DFT results

Q: What does r2SCAN give for a Ga atom (bonded to 4 O; 3.09 Å from the defect) at interstitial H (charge -1; as H on metal; nearest metals In at 1.9 Å, In at 2.1 Å, Ga at 3.1 Å, Ga at 3.1 Å and Zn at 3.4 Å) in a-InGaZnO₄ at a low density of 5.24 g/cm³ (remark: such values missed their lab check; a learned potential made the glass; usually not the lowest form at this charge)?
A: The ⁷¹Ga quadrupolar coupling constant C_Q is 15.4 MHz and the EFG tensor asymmetry is 0.43.